Crystal; Space group; Case; Functional; Result
InSbSeTe2; R-3m; sheet, 1 layer; HSE06+D3; computed band gap 1.0 eV
WRu2; I41/amd; -; MVS; density of states within about 0.4 eV of the Fermi level 0.770 states/eV per atom
HfSeH2; R-3m, #166; 2D sheet, 1L nanosheet; r²SCAN+D3(BJ); mean electron mass 1.04 m_e
SnGe2ZnO4; Pm, #6; -; DFT (LDA); volume 15 Å³/atom